CuCr5 (#123) by hybrid DFT (HSE06) -> theoretical band gap 0.0 eV
Ni6Ge2Si (#189) by rMS-RPBEl -> energy of formation -0.4 eV per atom
Ti3SnC2Se2 (#156) by PET-OMat-S (machine-learned potential) -> elastic constant C11 197.9 GPa, elastic constant C12 52.36 GPa, elastic constant C13 28.25 GPa, elastic constant C33 63.66 GPa, elastic constant C44 -11.28 GPa
NbCsN2 (#227) by DFT (r2SCAN) -> volume 22 Å³ per atom
PtIrMnMg (#216) by HSEsol (remark: not the ground state) -> elastic constant C44 117.0 GPa, largest spin moment on one atom 4.210 μB, Poisson's ratio (Hill average) 0.304, longitudinal speed of sound in a polycrystal 4.584 km/s, transverse speed of sound in a polycrystal 2.432 km/s, elastic Debye temperature 332.0 K
Hg3Mn2Hf (#123) by MACE-MPA-0 (machine-learned potential) -> elastic Debye temperature 189.5 K
NiTi3 (#139) by PBEsol+DMFT -> largest lasting moment of a d shell in the paramagnet 0.247 μB, largest instantaneous moment of a d shell 1.687 μB, mass enhancement of the quasiparticles 1.277
GaKTe2 (#66) by hybrid DFT (HSE06) -> volume 37 Å³ per atom